Simulation summary

Within PBEsol+D3(BJ), cubic NaLiAgSb in #216 is found to have a volume of 18.2 Å³ per atom. trigonal LaGa2Si2 in #164 was studied in DFT-r2SCAN, where its volume equals 21.8 Å³ per atom. orthorhombic LaLuAg2Cu2Zn6 in #44 was studied in DFT-r2SCAN, where its volume equals 17.2 Å³ per atom. Within DFT-PBEsol, Be6S5O in P31m is found to have a volume of 12.7 Å³ per atom.